| Formula | Space group | System | Functional | Remark | Result |
|---|---|---|---|---|---|
| Al$_{2}$PAs | #166 | - | revPBE+D3(BJ) | doubtful | mean magnitude of the group velocity on the Fermi surface 8.123 10⁵ m/s |
| AlBNSb | P3m1 | - | optB88-vdW | doubtful | mean magnitude of the group velocity on the Fermi surface 9.049 10⁵ m/s |
| body-centered cubic metallic silver | - | - | PBEsol+SOC | - | mean magnitude of the group velocity on the Fermi surface 13.44 10⁵ m/s |
| Ti2SiGe | P-6m2 | +2% biaxial strain in the (11-20) plane | DFT-LDA | - | mean magnitude of the group velocity on the Fermi surface 2.689 10⁵ m/s; strain energy per atom 5.311 meV per atom; direction-averaged in-plane stress σ$_{ip}$ (positive for tension) 2.863 GPa |
| Al$_{2}$Cu intermetallic | #123 | - | DFT-LDA | doubtful | mean magnitude of the group velocity on the Fermi surface 10.32 10⁵ m/s |
| NbP | Fm-3m | - | r2SCAN meta-GGA | doubtful | mean magnitude of the group velocity on the Fermi surface 6.585 10⁵ m/s |
| InBSb$_{2}$ | #156 | under biaxial strain of -0.8% in the (11$\bar{2}$0) plane | PBE+D3(BJ) | - | mean magnitude of the group velocity on the Fermi surface 4.573 10⁵ m/s |
| L12 Cu3Au | Pm-3m | - | DFT-LDA | doubtful | mean magnitude of the group velocity on the Fermi surface 9.022 10⁵ m/s |
| TlInNP | #160 | under 1.5 GPa pressure | DFT (PBEsol) | doubtful | mean magnitude of the group velocity on the Fermi surface 4.002 10⁵ m/s |
| ZrAl2Sn | Pmm2 | - | r2SCAN+rVV10 | doubtful | mean magnitude of the group velocity on the Fermi surface 5.079 10⁵ m/s |
| SiCu$_{3}$ | #221 | in the unit cell of PtCu$_{3}$ | DFT-LDA | doubtful | mean magnitude of the group velocity on the Fermi surface 9.970 10⁵ m/s |
| Yb (ytterbium) | #194 | - | DFT-LDA | - | mean magnitude of the group velocity on the Fermi surface 2.531 10⁵ m/s; energy relative to bcc 15.78 meV per atom |
| LiGa2 | P6/mmm | - | MS2 | doubtful | mean magnitude of the group velocity on the Fermi surface 9.751 10⁵ m/s |
| simple cubic arsenic | - | - | r2SCAN+D3(BJ) | - | mean magnitude of the group velocity on the Fermi surface 17.39 10⁵ m/s |
| NiCdZn$_{2}$ intermetallic | #123 | - | DFT (PBE) | doubtful | mean magnitude of the group velocity on the Fermi surface 6.822 10⁵ m/s |
| CaSn | Cmcm | +1% uniaxial strain along [001] | DFT (PBE) | doubtful | mean magnitude of the group velocity on the Fermi surface 3.913 10⁵ m/s |
| Co$_{2}$NBr | #115 | in the unit cell of Co$_{2}$NCl | r2SCAN meta-GGA | - | mean magnitude of the group velocity on the Fermi surface 2.079 10⁵ m/s |
| Mo$_{3}$Ni intermetallic | #221 | in the unit cell of Fe$_{3}$Ni | DFT (PBE) | - | mean magnitude of the group velocity on the Fermi surface 7.826 10⁵ m/s; highest spin moment of any atom 0.000 μB |
| Li2PtZn | P4/mmm | - | DFT (PBE) | doubtful | mean magnitude of the group velocity on the Fermi surface 5.019 10⁵ m/s |
| InSnTe2 | P4/mmm | -1% biaxial strain in the (001) plane | DFT (PBEsol) | - | mean magnitude of the group velocity on the Fermi surface 6.123 10⁵ m/s; strain energy per atom 1.739 meV per atom; direction-averaged in-plane stress σ$_{ip}$ (positive for tension) -0.857 GPa |
| AgInSSe | #156 | - | PBE+D3(BJ) | - | mean magnitude of the group velocity on the Fermi surface 2.280 10⁵ m/s |
| B2 cobalt monoaluminide | #221 | - | PBE+SOC | doubtful | mean magnitude of the group velocity on the Fermi surface 3.030 10⁵ m/s |
| gold bismuth oxide (AuBiO$_{2}$) | #99 | - | DFT (PBE) | - | mean magnitude of the group velocity on the Fermi surface 2.332 10⁵ m/s |
| HfAl$_{3}$ (hafnium trialuminide) | #221 | in the unit cell of HfRh$_{3}$ | SCAN | doubtful | mean magnitude of the group velocity on the Fermi surface 8.375 10⁵ m/s |
| InGaNSb | #156 | under biaxial strain of +2% in the (0001) plane | DFT (PBEsol) | doubtful | mean magnitude of the group velocity on the Fermi surface 4.048 10⁵ m/s; strain energy per atom 6.715 meV per atom |
| delafossite PtCoO$_{2}$ | - | ε = +3% along [0001], all other strain components zero | DFT (PBE) | - | mean magnitude of the group velocity on the Fermi surface 5.165 10⁵ m/s |
| WSeTe | P3m1 | - | rev-vdW-DF2 | - | mean magnitude of the group velocity on the Fermi surface 3.377 10⁵ m/s |
| nickeline (NiAs) | P63/mmc | - | MS2 | doubtful | mean magnitude of the group velocity on the Fermi surface 6.206 10⁵ m/s |
| Zr$_{2}$V intermetallic | #187 | - | PW91 | doubtful | mean magnitude of the group velocity on the Fermi surface 2.438 10⁵ m/s |
| SnPb$_{3}$ intermetallic | #115 | - | DFT (PBE) | doubtful | mean magnitude of the group velocity on the Fermi surface 5.990 10⁵ m/s |
| Pt$_{2}$GeSi | #123 | in the unit cell of Ru$_{2}$GeSi | DFT (PBEsol) | doubtful | mean magnitude of the group velocity on the Fermi surface 10.22 10⁵ m/s |
| NiAg intermetallic | #65 | - | revTPSS | - | mean magnitude of the group velocity on the Fermi surface 3.290 10⁵ m/s; highest spin moment of any atom 0.353 μB |